Simulation summary

| Formula | Symmetry | System | Method | Remark | Result |
|---|---|---|---|---|---|
| monoclinic HfO2 | P21/c | Fe on Hf's site, charge -1, spin 5/2, about C1 symmetry, nucleus: O with 3 Hf at 2.13 to 2.24 Å and 1 Fe at 2.17 Å, 2.17 Å from the atom with the most spin | r²SCAN on HSE06 geometries | in a test radical the isotropic part was over 25% off the all-electron value | isotropic ¹⁷O HFCC -9.89 MHz; oxygen-17 anisotropic hyperfine constant b, defined by A∥ = a + 2b -2.33 MHz |
| cassiterite (SnO2) | - | Si_Sn center, charge +1, spin 1/2, about C2v symmetry, nucleus: O with 1 Si at 1.82 Å and 2 Sn at 2.12 to 2.14 Å, 2.64 Å from the atom with the most spin, mean of 4 alike | PBEsol on HSE06 geometries | - | isotropic ¹⁷O HFCC -2.13 MHz; oxygen-17 anisotropic hyperfine constant b, defined by A∥ = a + 2b -8.77 MHz; ¹⁷O C_Q 5.48 MHz; ∫(ρ↑ − ρ↓) dV over the atom's Voronoi cell 0.054 electrons |
| ZnO | - | nearest-neighbor Sn_Zn–V_Zn pair, charge +2, spin 1, about Cs symmetry, nucleus: O with 4 Zn at 1.95 to 1.99 Å, 3.0 Å from the atom with the most spin, mean of 2 alike | PBEsol on HSE06 geometries | - | isotropic ¹⁷O HFCC -1.28 MHz; oxygen-17 anisotropic hyperfine constant b, defined by A∥ = a + 2b -4.09 MHz; ¹⁷O C_Q -0.54 MHz; ∫(ρ↑ − ρ↓) dV over the atom's Voronoi cell 0.054 electrons |
| AlN | - | O_N center, charge 0, spin 1/2, about Cs symmetry, nucleus: O with 4 Al at 1.85 to 2.03 Å, part of the defect, 2.03 Å from the atom with the most spin | DD-PBE0 on HSE06 geometries | this charge is never the stable one | isotropic ¹⁷O HFCC -254 MHz; oxygen-17 anisotropic hyperfine constant b, defined by A∥ = a + 2b -9.50 MHz; ¹⁷O C_Q -0.86 MHz; ∫(ρ↑ − ρ↓) dV over the atom's Voronoi cell 0.108 electrons |
| sinoite (Si2N2O) | - | nearest-neighbor B_Si–V_O pair, charge 0, spin 1/2, about C1 symmetry, nucleus: O with 2 Si at 1.62 Å, 3.71 Å from the atom with the most spin | HSE06 | - | isotropic ¹⁷O HFCC -4.50 MHz; oxygen-17 anisotropic hyperfine constant b, defined by A∥ = a + 2b -0.37 MHz; ¹⁷O C_Q -5.34 MHz; η 0.07; ∫(ρ↑ − ρ↓) dV over the atom's Voronoi cell 0.003 electrons; p-orbital spin population in the atom's PAW sphere 0.001 electrons |
| ordered Hf0.5Zr0.5O2 | Pc | nearest-neighbor V_O–V_Zr pair, polar orthorhombic phase, Hf and Zr in alternate (001) planes, charge -3, spin 1/2, on the O site with 1 Hf and 2 Zr at a mean 2.11 Å, about C1 symmetry, nucleus: O with 2 Hf at 2.13 to 2.22 Å and 2 Zr at 2.13 to 2.33 Å, 2.13 Å from the atom with the most spin | HSE06 | - | isotropic ¹⁷O HFCC -15.9 MHz; oxygen-17 anisotropic hyperfine constant b, defined by A∥ = a + 2b -5.57 MHz; ¹⁷O C_Q -1.09 MHz; η 0.67; ∫(ρ↑ − ρ↓) dV over the atom's Voronoi cell 0.085 electrons; s contribution to the site's PAW-sphere spin magnetisation 0.002 electrons |
| low quartz (SiO2) | - | nearest-neighbor F_O–Mg_Si pair, charge 0, spin 1/2, about C1 symmetry, nucleus: O with 2 Si at 1.60 to 1.62 Å, 2.56 Å from the atom with the most spin | HSE06 | HSE06, which gave the structure, may spread the hole too far | isotropic ¹⁷O HFCC -7.30 MHz; oxygen-17 anisotropic hyperfine constant b, defined by A∥ = a + 2b -7.27 MHz; ¹⁷O C_Q -5.02 MHz; η 0.19; ∫(ρ↑ − ρ↓) dV over the atom's Voronoi cell 0.037 electrons; s contribution to the site's PAW-sphere spin magnetisation 0.001 electrons |
| InGaZnO4 | P2/m | Al on Ga's site next to a vacancy of Ga, Ga and Zn ordered in rows, charge -2, spin 1/2, about Cs symmetry, nucleus: O with 1 Al at 1.81 Å and 2 Zn at 1.90 Å, 2.57 Å from the atom with the most spin | DD-PBE0 on HSE06 geometries | - | isotropic ¹⁷O HFCC -29.3 MHz; oxygen-17 anisotropic hyperfine constant b, defined by A∥ = a + 2b -23.7 MHz; ¹⁷O C_Q 3.17 MHz; ∫(ρ↑ − ρ↓) dV over the atom's Voronoi cell 0.141 electrons |
| beta-Ga2O3 | C2/m | nearest-neighbor F_O–V_Ga pair, charge +1, spin 3/2, on the Ga site with 4 O at a mean 1.84 Å and the O site with 3 Ga at a mean 1.91 Å, about Cs symmetry, nucleus: O with 2 Ga at 1.87 to 1.99 Å, with the most spin, mean of 2 alike | HSE06 | the ground state is unsure | isotropic ¹⁷O HFCC -18.2 MHz; oxygen-17 anisotropic hyperfine constant b, defined by A∥ = a + 2b -43.7 MHz; ¹⁷O C_Q -13.3 MHz; η 0.55; ∫(ρ↑ − ρ↓) dV over the atom's Voronoi cell 0.890 electrons; s contribution to the site's PAW-sphere spin magnetisation 0.013 electrons |
| alpha-Al2O3 | - | H_i center, charge 0, spin 1/2, about S6 symmetry, nucleus: O with 4 Al at 1.86 to 1.98 Å and 1 H at 2.03 Å, 2.03 Å from the atom with the most spin, mean of 6 alike | HSE06 | this charge is never the stable one | isotropic ¹⁷O HFCC -39.6 MHz; oxygen-17 anisotropic hyperfine constant b, defined by A∥ = a + 2b -9.42 MHz; ¹⁷O C_Q 2.25 MHz; η 0.52; ∫(ρ↑ − ρ↓) dV over the atom's Voronoi cell 0.051 electrons; s contribution to the site's PAW-sphere spin magnetisation 0.005 electrons |
| beta-Si3N4 | - | nearest-neighbor O_N–P_Si pair, charge +1, spin 1/2, on the N site with 3 Si at a mean 1.73 Å, about Cs symmetry, nucleus: O with 2 Si at 1.65 Å, part of the defect, 3.04 Å from the atom with the most spin | r²SCAN on HSE06 geometries | this charge is never the stable one; in a test radical the isotropic part was over 25% off the all-electron value | isotropic ¹⁷O HFCC 0.67 MHz; oxygen-17 anisotropic hyperfine constant b, defined by A∥ = a + 2b -0.12 MHz |
| monoclinic ZrO2 | P2_1/c | Fe_Zr center, charge +1, spin 5/2, about C1 symmetry, nucleus: O with 1 Fe at 1.97 Å and 3 Zr at 2.21 to 2.36 Å, 1.97 Å from the atom with the most spin | PBEsol on HSE06 geometries | not a gapped ground state in this method | isotropic ¹⁷O HFCC -2.33 MHz; oxygen-17 anisotropic hyperfine constant b, defined by A∥ = a + 2b 1.14 MHz; ¹⁷O C_Q -3.32 MHz; ∫(ρ↑ − ρ↓) dV over the atom's Voronoi cell 0.050 electrons |
| HfSiO4 | I41/amd | vacancy of O next to a vacancy of Si, charge -3, spin 1/2, about Cs symmetry, nucleus: O with 1 Si at 1.62 Å and 2 Hf at 2.14 to 2.24 Å, 2.14 Å from the atom with the most spin | HSE06 | - | isotropic ¹⁷O HFCC -37.2 MHz; oxygen-17 anisotropic hyperfine constant b, defined by A∥ = a + 2b -1.59 MHz; ∫(ρ↑ − ρ↓) dV over the atom's Voronoi cell 0.018 electrons; s contribution to the site's PAW-sphere spin magnetisation 0.004 electrons; p-orbital spin population in the atom's PAW sphere 0.006 electrons |
| rutile TiO2 | P42/mnm | Cu on Ti's site, charge -1, spin 1, about D2h symmetry, nucleus: O with 2 Ti at 1.90 to 1.92 Å and 1 Cu at 1.99 Å, 1.99 Å from the atom with the most spin, mean of 4 alike | r²SCAN on HSE06 geometries | in a test radical the isotropic part was over 25% off the all-electron value | isotropic ¹⁷O HFCC -26.9 MHz; oxygen-17 anisotropic hyperfine constant b, defined by A∥ = a + 2b -12.7 MHz |
| cubic In2O3 | - | Mn_In center, charge +1, spin 3/2, on the In site with 6 O at a mean 2.18 Å, about S6 symmetry, nucleus: O with 4 In at 2.11 to 2.23 Å, 4.02 Å from the atom with the most spin, mean of 6 alike | DD-PBE0 on HSE06 geometries | - | isotropic ¹⁷O HFCC -0.38 MHz; oxygen-17 anisotropic hyperfine constant b, defined by A∥ = a + 2b -0.23 MHz; ¹⁷O C_Q 1.66 MHz; ∫(ρ↑ − ρ↓) dV over the atom's Voronoi cell 0.000 electrons |
| zircon-type ZrSiO4 | - | N_O center, charge 0, spin 1/2, about Cs symmetry, nucleus: O with 1 Si at 1.62 Å and 2 Zr at 2.13 to 2.27 Å, 2.81 Å from the atom with the most spin, mean of 2 alike | DD-PBE0 on HSE06 geometries | - | isotropic ¹⁷O HFCC -2.36 MHz; oxygen-17 anisotropic hyperfine constant b, defined by A∥ = a + 2b -2.63 MHz; ∫(ρ↑ − ρ↓) dV over the atom's Voronoi cell 0.013 electrons |
| α-quartz GeO2 | P3_121 | B_Ge center, charge +1, spin 1, about C1 symmetry, nucleus: O with 2 Ge at 1.73 to 1.75 Å, 4.74 Å from the atom with the most spin | r²SCAN on HSE06 geometries | a lower, rearranged state exists; in a test radical the isotropic part was over 25% off the all-electron value | isotropic ¹⁷O HFCC -0.97 MHz; oxygen-17 anisotropic hyperfine constant b, defined by A∥ = a + 2b -4.00 MHz |